Calculated properties

Q: What does HSE06 give for the (0 0 1) face of orthorhombic Mo2TaTi (Cmcm) (film thickness 6.7 Å)?
A: The calculated bandgap energy is 0.0 eV.

Q: What does r²SCAN give for the (100) surface of Ga2Al3As3Sb2 (I-4m2) (8.3 Å film)?
A: The electron affinity (EA) is 4.0 eV.

Q: What does HSE06 give for FrVN2 (Fd-3m)?
A: The unit-cell parameter a is 8.322 Å.

Q: What does vdW-DF-cx give for the (1 0 0) face of tetragonal FeNi (P4/nmm) (film thickness 6.1 Å) (remark: doubtful: it includes the strain energy of another functional's geometry)?
A: The surface energy σ is 3.2 J m-2.

Task: estimate the SCAN+rVV10 result for the (1 0 0) face of orthorhombic Hg2CdSTe2 (Imm2) (film thickness 4.5 Å) (remark: doubtful: it includes the strain energy of another functional's geometry).
Answer: surface energy σ 0.3 J m-2

Q: What does HSE06 give for the (1 0 1) face of tetragonal ZnRh5 (P4/mmm) (film thickness 10.5 Å)?
A: The calculated bandgap energy is 0.0 eV.

Task: estimate the HSE06 result for monoclinic Pb11SnAgCuNi6 (Pm).
Answer: density of states within about 0.4 eV of the Fermi energy 0.397 states/eV per atom and excess enthalpy over a mechanical mixture of Pm Ni6Cu2SnPb11 and Pm Ni6Ag2SnPb11 2.445 meV atom⁻¹

Task: estimate the rev-vdW-DF2 result for a neutral vacancy on the Pt sublattice (V_Pt) in hexagonal PtTi3C2 (P63/mmc) (relative to the pure elements, supercell of 48 atoms) (remark: doubtful: it includes the strain energy of another functional's geometry).
Answer: formation energy 2.4 eV

Q: What does PBEsol give for a neutral vacancy on the Al sublattice (V_Al) (next to 6 Al, 3 Cu and 3 Ni) in rhombohedral Al3CuNi (R3m) (relative to the pure elements, supercell of 35 atoms)?
A: The formation energy is 1.8 eV.

Task: estimate the HSE06 result for monoclinic Cd2Ba4AsP3 (Cm).
Answer: excess enthalpy over a mechanical mixture of Ibam Ba2CdAs2 and Ibam Ba2CdP2 0.633 meV atom⁻¹

Q: What does r²SCAN give for orthorhombic NiCo3SiGe (Pmn21)?
A: The density of states within about 0.4 eV of the Fermi energy is 0.511 states/eV per atom, the spin polarization around the Fermi energy is -26.90 % and the max. atomic spin moment ms is 1.166 μB.

Task: estimate the r²SCAN result for monoclinic NdO2 (C2/m).
Answer: mean atomic volume 14 Å³ per atom

Q: What does PBEsol give for Co substituting for Mg (site 1 of 2) in Mg3Sc4Se8 (C2/m) (1 in 6)?
A: The density of states within about 0.4 eV of the Fermi energy is 0.273 states/eV per atom.

Task: estimate the PBEsol result for monoclinic Au2Rb5KBr4 (C2/m).
Answer: ΔHf -1.2 eV/atom

Task: estimate the optB88-vdW result for substitutional Bi on the Zr site (Bi_Zr) (site 1 of 3) in trigonal Al2MoZr3N2 (P3m1) (1 in every 12 substituted).
Answer: density of states within about 0.4 eV of the Fermi energy 0.426 states/eV per atom

Q: What does HSE06 give for the (1 0 0) face of cubic Ga4Cu4Ca3 (I-43m) (film thickness 11.2 Å) (remark: doubtful: it includes the strain energy of another functional's geometry)?
A: The surface energy σ is 1.2 J m-2.

Q: What does PBEsol give for the (11-20) face of rhombohedral Ga3InN2As2 (R3m) (film thickness 7.2 Å)?
A: The IP is 4.9 eV.

Task: estimate the OFR2 result for a neutral vacancy on the Mo sublattice (V_Mo) in tetragonal Al12Mo2NbTi (I4/mmm) (32-atom simulation cell).
Answer: density of states within about 0.4 eV of the Fermi energy 0.284 states/eV per atom

Task: estimate the AM05 result for a neutral vacancy on the B sublattice (V_B) in tetragonal CoIrScB2 (I-4m2) (25-atom simulation cell).
Answer: density of states within about 0.4 eV of the Fermi energy 0.584 states/eV per atom

Q: What does r2SCAN+rVV10 give for the neutral He interstitial (He_i) in monoclinic CrK2OF5 (C2/c) (relative to the pure elements, supercell of 36 atoms) (remark: doubtful: it includes the strain energy of another functional's geometry)?
A: The formation energy is 0.3 eV.

Task: estimate the PBEsol+DMFT result for Re substituting for Sn in FeSn2 (I4/mcm) (1 in 16) (remark: not the ground state).
Answer: max. long-lived d moment (PM state) 1.216 μB and maximum short-time (τ = 0) d-shell moment 2.012 μB

Task: estimate the r²SCAN result for monoclinic GaIn4Te3Se2 (Cm).
Answer: density of states within about 0.4 eV of the Fermi energy 0.402 states/eV per atom

Task: estimate the PBEsol result for substitutional Al on the Si site (Al_Si) in SrSi2-type BaSi2 (1 in every 32 substituted) (remark: doubtful: the moment doesn't fit the electron count, so bands are partly filled on this k-mesh).
Answer: total spin magnetic moment of the cell 0.750 μB and max. atomic spin moment ms 0.080 μB

Q: What does AM05 give for substitutional C on the N site (C_N) (site 5 of 7) in monoclinic Ga6In2N7Sb (Pm) (1 in every 14 substituted)?
A: The density of states within about 0.4 eV of the Fermi energy is 0.083 states/eV per atom.

Task: estimate the HSE06 result for the (0 0 1) face of tetragonal CrBr2 (P42/mnm) (film thickness 9.4 Å).
Answer: net magnetic moment μ 1.3 μB per atom

Q: What does HISS give for the (010) surface of In2S3 (Fddd) (10.7 Å film)?
A: The electron affinity (EA) is 4.7 eV.

Task: estimate the PBEsol result for the (1 0 0) face of tetragonal Ag3Te (I4/mmm) (film thickness 10.7 Å).
Answer: surface energy σ 0.7 J m-2

Task: estimate the HSEsol result for the (001) surface of PdNi4Cu4 (I4/mmm) (7.1 Å film).
Answer: calculated bandgap energy 0.0 eV

Q: What does PBEsol give for substitutional Cu on the Ni site (Cu_Ni) in tetragonal Ni2UP2 (I4/mmm) (1 in every 10 substituted)?
A: The unit-cell parameter a is 3.690 Å, the unit cell dimension c is 10.02 Å, the mean dopant–neighbour distance over the 4 closest atoms is 2.302 Å and the volumetric strain based on volume per atom is 0.649 %.

Task: estimate the SOGGA result for monoclinic GaAlCu4Au2Mg8 (P2/m).
Answer: calculated bandgap energy 0.0 eV

Q: What does mBEEF give for a neutral vacancy on the Ga sublattice (V_Ga) in hexagonal GaZr2N (P63/mmc) (relative to the pure elements, supercell of 32 atoms) (remark: doubtful: it includes the strain energy of another functional's geometry)?
A: The formation energy is 2.6 eV.

Q: What does PBEsol give for rhombohedral RuCa3O6 (R-3)?
A: The max. atomic spin moment ms is 1.126 μB.